First-principles data

Compound & System & Method & Remark & Result \\
\hline
H-adsorbed Al(110) (θ = 8.9 H/nm², initially adsorbate-free surface) & surface unit cell of 0.90 nm² & r2SCAN+rVV10 & a rebuilt layer, which a real surface needn't reach; from a provisional projection & mean ICOHP of the intact back bonds to Al before the modification (surface Al bonded to 1 H of the added atoms) -1.98 eV; mean ICOHP of the intact back bonds to Al after the modification (surface Al bonded to 1 H of the added atoms) -1.86 eV \\
bare RuAl(110) following oxygen adsorption, 16.0 × 10¹⁴ cm⁻² O added & surface unit cell of 1.00 nm² & r2SCAN+rVV10 & a rebuilt layer, which a real surface needn't reach; from a provisional projection; r2SCAN+rVV10's magnetism here may be an artefact & mean ICOHP of the intact back bonds to Al before the modification (surface Ru bonded to 2 O of the added atoms) -2.00 eV; mean ICOHP of the intact back bonds to Al after the modification (surface Ru bonded to 2 O of the added atoms) -1.05 eV \\